Simulation summary

[ωB97M-V/SMD//B3LYP-D4 with no outer waters] aqueous [Sr(NO3)(H2O)8]⁺, capped square antiprismatic, singlet, ligand bound by 1 O; ligand, in any protonation state: nitrate: IAO partial charge of Sr = 1.77 e, intrinsic atomic orbital (IAO) charge of the NO3 ligand = -0.88 e, mean IAO partial charge on the H₂O ligands = 0.01 e, net atomic charge of the most positive H from IAO population analysis = 0.423 e